First-principles data

| Formula | Symmetry | Theory | Calculated band gap [eV] |
|---|---|---|---|
| orthorhombic NbSnSb | Fmmm, no. 69 | r2SCAN+rVV10 | 0.00 |